{"compound": "CaGe2O5", "space_group": "P-1", "method": "r2SCAN", "high-frequency dielectric constant ε∞ (r2SCAN)": 3.52}
{"compound": "CdSr", "space_group": "Pm-3m", "system": "(110) surface", "method": "RPBE", "remark": "relaxed again to a volume 9% larger than its try's", "DFT (RPBE) adsorption energy for N* [eV]": 0.15}
{"compound": "Al3Nb2Hf3", "space_group": "P63/mcm", "method": "PBEsol", "net magnetization [Bohr magnetons per atom]": 0.0}
{"compound": "delta′-NbN", "space_group": "P63/mmc", "system": "(10-10) surface", "method": "PBEsol", "work function φ [eV]": 3.7, "measured": "NbN (phase not stated): work function 3.92 eV"}
{"compound": "InSc4Se6", "space_group": "Cmcm", "method": "r2SCAN+rVV10", "crystal density [g/cm^3]": 5.03, "formation energy ΔEcp relative to the most competing phases [meV atom⁻¹]": 107, "E_coh [eV per atom]": 4.94, "electronic DOS g(EF) [per eV per atom]": 0.28}
{"compound": "CdCu2GeTe2S2", "space_group": "Pmn21", "method": "HSE06 with spin-orbit coupling", "calculated band gap Eg [eV]": 1.4}
{"compound": "CaSc16Al47", "space_group": "I4/mmm", "method": "r2SCAN, from the elastic constants", "polycrystalline longitudinal sound velocity [km/s]": 7.89, "S-wave velocity VS of the polycrystalline aggregate [km/s]": 4.94, "Debye temperature (TD) derived from the elastic tensor [K]": 625}
{"compound": "Zn3Ba2As2O2", "space_group": "I4/mmm", "method": "HSE06", "volume [Å³ per atom]": 19}